Calculated properties

SnPd2Ca (10-10) surface (P63/mmc), film thickness 7.9 Å by PBEsol → density of states within about 0.2 eV of the Fermi level 0.455 states/eV per atom
AlCd2AgSe4 (100) surface (I-42m), film thickness 6.0 Å by HISS → electron affinity 4.2 eV
Al2CoTi (R3m) by MACE-MPA-0 (machine-learned potential) → volume 14 Å³ per atom
Mo2W4Ta3 (P-3m1) by r²SCAN+SOC → volume 16 Å³ per atom